Computed values

Task: estimate the DFT-r2SCAN result for B-niobia.
Answer: elastic constant (C44) 87.1 GPa, elastic constant (C55) 51.5 GPa, elastic constant (C66) 54.8 GPa, elastic constant (C15) -29.1 GPa, elastic constant (C25) -22.3 GPa and elastic constant (C35) -31.2 GPa

Task: estimate the r2SCAN+rVV10 result for Ta<sub>2</sub>Se<sub>9</sub> (space group P-1, no. 2).
Answer: elastic constant (C11) 45.3 GPa, elastic constant (C12) 14.4 GPa, elastic constant (C13) 17.7 GPa, elastic constant (C22) 35.9 GPa, elastic constant (C23) 21.7 GPa and elastic constant (C33) 43.8 GPa